First-principles data

Mg2Ir5B2As (P4/mbm, No. 127), neutral antisite Mg on the Ir sublattice (Mg_Ir) (14-fold site), simulation box of 40 atoms
functional: hybrid DFT (HSE06)
density of states within about 0.4 eV of the Fermi level: 0.207 states/eV per atom

TiCu3Zn4 (P4/mmm), neutral Zn-on-Ti antisite, 32-atom cell
functional: hybrid DFT (HSE06)
density of states within about 0.4 eV of the Fermi level: 0.315 states/eV per atom

Ba2PtZn3Ga4 (P-4m2, No. 115), Ag replacing Pt (Ag_Pt), 1/4 substitution
functional: DFT (r2SCAN)
density of states within about 0.4 eV of the Fermi level: 0.469 states/eV per atom

CoNi7 (Fm-3m, No. 225), neutral vacancy on the Ni sublattice (V_Ni) (next to 12 Ni), 32-atom simulation cell, Ni-rich chemical potentials
functional: DFT (r2SCAN)
remark: doubtful: it includes the strain energy of another functional's geometry
formation energy: 1.5 eV

(110) MnFe5Ni4 surface (P4mm, No. 99), 3.4 Å thick
functional: hybrid DFT (HSE06)
remark: doubtful: the run may have ended in a false, metastable or unconverged electronic or spin state
density of states within about 0.2 eV of the Fermi level: 0.275 states/eV per atom
spin polarisation near the Fermi level: -4.30 %

V2W, thin film exposing the (10-10) face, ≈11-Å-thick layer, film plane {211} in the underlying cubic frame, outermost V exchanged for Nb
functional: hybrid DFT (HSE06)
work function: 3.4 eV

Pb2SSe (Pmmm, No. 47)
functional: r2SCAN+SOC
calculated gap between filled and empty levels: 0.099 eV

Ag2SiSe3 (Cm)
functional: DFT-PBEsol
volume: 24 Å³/atom

Ba2MgAl3Ge4 (P-4m2), neutral Ge vacancy (site 2 of 3), 30-atom cell
functional: DFT (r2SCAN)
density of states within about 0.4 eV of the Fermi level: 0.241 states/eV per atom

TaMn2S6 (C2/m, No. 12)
functional: r2SCAN+rVV10
lattice constant a: 12.95 Å
lattice constant b: 3.369 Å
lattice constant c: 8.115 Å
density: 4.764 g/cm³
mean distance to the nearest neighbour: 2.354 Å
β of the conventional cell: 107.9 °

Ca2MgTeS2 (Immm, No. 71)
functional: optB88-vdW
onset of strong absorption (10 per μm): 3.093 eV
reflectance at 589 nm: 22.63 %
refractive index at 589 nm: 2.815
extinction coefficient at 589 nm: 0.008
refractive index at 193 nm: 2.039
extinction coefficient at 193 nm: 2.321

C15 RbBi2, neutral interstitial Ar atom (Ar_i), simulation box of 24 atoms
functional: optB88-vdW
remark: doubtful: the k-mesh, or the interpolation on it, may be too coarse
density of states within about 0.4 eV of the Fermi level: 0.317 states/eV per atom

Sc2Au3Ag, thin film exposing the (110) face, ~12 Å thick, outermost Ag replaced by Li
functional: hybrid DFT (HSE06)
calculated band gap: 0.0 eV

HfZr2S6 (R-3, No. 148), 2D form, 2-layer stack
functional: optB88-vdW
calculated smallest direct gap: 1.579 eV

Hf2MoPtSi2 (Pmc2_1, No. 26), Sn replacing Si (Sn_Si) (site 1 of 2), 1/8 substitution
functional: PET-OMat-S (machine-learned potential)
substitution energy: 1.7 eV

LaRuGe (P4/nmm, No. 129)
functional: HSE03
density of states within about 0.4 eV of the Fermi level: 0.608 states/eV per atom

magnesium orthotitanate (P4_122, No. 91), Ga replacing Ti (Ga_Ti), 1/4 substitution
functional: hybrid DFT (HSE06)
calculated widest gap near the Fermi level: 3.855 eV
calculated gap between filled and empty levels: 0.382 eV
net spin moment of the cell: 1 μB
largest spin moment on one atom: 0.375 μB

(100) VFePt2 surface (Pmmn, No. 59), 8.6 Å thick
functional: SevenNet-0 (machine-learned potential)
surface energy: 1.6 J/m2

t-zirconia, Ag replacing Zr (Ag_Zr), with 6.25% silver
functional: hybrid DFT (HSE06)
calculated widest gap near the Fermi level: 3.416 eV
calculated gap between filled and empty levels: 1.496 eV
net spin moment of the cell: 1 μB
largest spin moment on one atom: 0.273 μB
lab value: undoped ZrO2 (tetragonal, P42/nmc): band gap = 5.8 eV

La3Zn8In3 (C2/m, No. 12), Ga replacing In (Ga_In) (8-fold site), 1/6 substitution
functional: DFT (r2SCAN)
density of states within about 0.4 eV of the Fermi level: 0.480 states/eV per atom

Ni2CuSb (Fm-3m), (110) surface, 6.3 Å film
functional: hybrid DFT (HSE06)
remark: doubtful: it includes the strain energy of another functional's geometry
surface energy: 1.2 J/m2

TiRh4Al3 (P4/mmm, No. 123), neutral antisite Ti on the Al sublattice (Ti_Al) (site 2 of 3), simulation box of 32 atoms
functional: OFR2
density of states within about 0.4 eV of the Fermi level: 0.614 states/eV per atom

In3P2Sb (Cm, No. 8), Ga replacing In (Ga_In) (site 1 of 6), 1/18 substitution
functional: DFT (LDA)
remark: doubtful: it includes the strain energy of another functional's geometry
substitution energy: 0.0 eV

Ca3Mg2Ag (C2/m, No. 12), neutral antisite Mg on the Ca sublattice (Mg_Ca) (next to 3 Ag, 6 Ca and 5 Mg), simulation box of 36 atoms
functional: DFT-PBEsol
density of states within about 0.4 eV of the Fermi level: 0.756 states/eV per atom